Task: estimate the DFT-r2SCAN result for tetragonal Hf₄PdZn₃ [P4/mmm, tetragonal].
Answer: resistivity × MFP, worst axis 40.0 ×10⁻¹⁶ Ω m² and spin polarisation of the current -1 %

Q: What does DFT-HSE06 give for monoclinic Li₂ZrSnSe₄ [P2/m, monoclinic]?
A: The theoretical band-gap energy is 0.00 eV.